| compound | case | method | remark | result |
|---|---|---|---|---|
| Mo (110), bare | reaction MoO2Cl2 → MoO2Cl2* (between the inhibitors) at a full inhibitor layer of hexanethiol (bound by HexSH → C6H13S* + ½ H2; 5.9 per nm²), less one molecule per cell,, slab cell with a surface area of 1.54 nm² | r2SCAN+rVV10 | not checked against measurements; the inhibitors move aside, over an unknown barrier; the reference layer relaxed to a lower form | reaction energy from the separated reactants to the adsorbed products -3.28 eV |
| W (110), bare | reaction C6H9* + H2O → BuCCH + OH* at a full inhibitor layer of 1-hexyne (bound by BuCCH → C6H9* + ½ H2; 5.4 per nm²), 1.48 nm² slab cell, gas phase at 10 Pa | transition-state theory on optB88-vdW//r2SCAN+rVV10 | r2SCAN+rVV10 missed its lab check on layers' densities and losses; the loss may only thin the layer; with estimated vibrations | log10(net TOF / s⁻¹) at 150 °C, without competing reactions -28.0; log10(net TOF / s⁻¹) at 250 °C, without competing reactions -18.8; log10(net TOF / s⁻¹) at 350 °C, without competing reactions -13.7; log10(net TOF / s⁻¹) at 450 °C, without competing reactions -10.8 |